Calculated properties

Formula	Symmetry	System	Functional	Remark	Result
Cd2Hg5Te7	R3m	-	PBE0	-	calculated minimum direct energy gap 0.699 eV
AlHf2Nb	P4/mmm	in the Hf2ZrAl lattice	PBEsol+DMFT	-	calculated VBM–CBM gap 0.0 eV
Cd3Se2Te3Zn2	R3m	-	r2SCAN	-	calculated VBM–CBM gap 0.8 eV
CdMg3Se4	P-43m	-	PBEsol	-	average lattice thermal conductivity at room temperature 7.166 W m-1 K-1; directionally averaged lattice thermal conductivity at room temperature without isotope scattering 7.420 W m-1 K-1
CLiY	F-43m	-	TASK	-	electron effective mass 1.49 m0
GdInRh2	I4/mmm	-	HSE06	-	V/N 18 Å³ per atom
Na3LiCl3Br	P4/mmm	-	LDA (VWN)	-	electron effective mass 0.37 m0
KLi6O6P	R-3m	-	PBEsol	-	optical birefringence (extraordinary minus ordinary) 0.004
As2BaSr2	P-3m1	-	LDA	doubtful: the cell and its end members may not have kept one structure	E_mix (ref. Sr3As2 and Ba3As2, both P-3m1) -5.866 meV/atom
Ag2BaCaP2	P-3m1	-	HLE17	-	calculated minimum direct energy gap 0.843 eV
Al3As3GaSb	Amm2	-	HISS	-	V/N 24 Å³ per atom
IrRu3Sc2	R-3m	-	revTPSS	-	calculated VBM–CBM gap 0.0 eV